Calculated properties

1. trigonal SrB$_{12}$Cl$_{12}$ (P31c): r2SCAN mean Bader charge (Sr) 1.72 e, mean Bader charge (B) 0.57 e, mean Bader charge (Cl) -0.71 e
2. AuO$_6$RhTe (#163): HSE06 calculated least direct gap 0.99 eV, calculated band gap with spin-orbit coupling 1.00 eV
3. TiFeCoGa (F-43m): r2SCAN elastic constant (C11) 378 GPa, elastic constant (C12) 132 GPa, elastic constant (C44) 147 GPa
4. tetragonal CaCd$_2$F$_6$ (P4$_2$/mnm): r2SCAN energy above hull 60 meV/atom, cohesive energy 4.07 eV/atom, density 4.52 g/cm³
5. monoclinic ZnIn$_2$Ga$_3$ (Cm): r2SCAN electrons per atom (filled shells, Zn 3d) 9.9, band centre from the Fermi level (filled shells, Zn 3d) -7.81 eV, electrons per atom (filled shells, In 5s) 1.3, band centre from the Fermi level (filled shells, In 5s) -4.47 eV, electrons per atom (filled shells, In 5p) 1.7, band centre from the Fermi level (filled shells, In 5p) -4.03 eV
6. Ca2Zn3Al (Cm): r2SCAN elastic constant (C11) 82.9 GPa, elastic constant (C12) 25.1 GPa, elastic constant (C13) 34.0 GPa, elastic constant (C22) 122 GPa, elastic constant (C23) 26.1 GPa, elastic constant (C33) 89.3 GPa
7. orthorhombic TlICl$_4$ (Fddd): r2SCAN+rVV10 volume 32 Å³ per atom
8. tetragonal Rb$_2$EuCl$_4$ (I4/mmm): r2SCAN+rVV10 effective density of valence states at 300 K 2e+21 per cm³, distance to the next valence band of its spin 0.00 eV